| Compound | Space group | System | Functional | Remark | Work function [eV] |
|---|---|---|---|---|---|
| Ta-W-Mo compound TaW2Mo | Fm-3m, No. 225 | (110) slab, film 9.0 angstroms in thickness | DFT-PBEsol | - | 4.76 |
| Ta-W compound TaW4 | I4/m, No. 87 | (100) slab, film 10.7 angstroms in thickness | r2SCAN+SOC | - | 4.38 |
| LaAuGaAl2 | Imm2 | (100) surface, 8.6 Å film | DFT-PBEsol | - | 4.07 |
| scandium palladium oxide (Sc3PdO) | Cmcm, No. 63 | (110) slab, film 9.5 angstroms in thickness | DFT-PBEsol | - | 3.20 |
| BaAu2GaSi | P4/nmm | (100) surface, 6.8 Å film | r2SCAN+SOC | - | 3.45 |
| Hf6Zr2N | Fm-3m | (111) surface, 20.6 Å film | r2SCAN+SOC | - | 4.52 |
| cobalt gallium germanide (Co4Ga3Ge) | P4/mmm, No. 123 | (110) slab, film 8.0 angstroms in thickness | DFT-HSE06 | doubtful | 4.28 |
| La3Ir2PtSn3 | P-62m | (10-10) surface, 13.0 Å film | DFT-HSE06 | - | 2.73 |
| Ti-Rh compound Ti2Rh | I4/mmm, No. 139 | (001) slab, film 14.5 angstroms in thickness | vdW-DF-C09 | - | 3.37 |
| titanium aluminum antimonide (Ti5AlSb2) | I4/mcm, No. 140 | (101) slab, film 4.6 angstroms in thickness | DFT-PBEsol | - | 4.01 |
| calcium nickel silicide (CaNi4Si2) | I4/mcm, No. 140 | (101) slab, film 5.1 angstroms in thickness | DFT-PBEsol | doubtful: the cells may differ in a second way, such as a distortion that only some of them made, so their differences needn't come from the stated change | 3.68 |
| Mn-Fe-Co compound Mn2FeCo | R3m, No. 160 | (11-20) slab, film 6.1 angstroms in thickness | DFT-r2SCAN | doubtful | 3.75 |